Simulation summary

Compound & System & Method & Remark & log10 of the net rate per site in s⁻¹ at 150 °C, ignoring competing reactions & log10 of the net rate per site in s⁻¹ at 250 °C, ignoring competing reactions & log10 of the net rate per site in s⁻¹ at 350 °C, ignoring competing reactions \\
\hline
amorphous SiO$_2$ surface with an OH density of 4.1 nm⁻² & reaction [C4H7O2]* + Mo(CO)6 → [C4H7O2]Mo(CO)5* + CO at a full inhibitor layer of butanoic acid (bound by nPrCOOH + OH* → C4H7O2* + H2O; 3.4 per nm²), less one molecule per cell,, supercell area 1.45 nm², p$_{gas}$ = 10 Pa & transition-state theory on ωB97M-V//r2SCAN+rVV10 & not checked against measurements; a higher saddle may lie on the way; an unconfirmed saddle; one patch of a glass that a learned potential made; the slab has a lower form; with estimated vibrations & -6.2 & -4.9 & -4.0 \\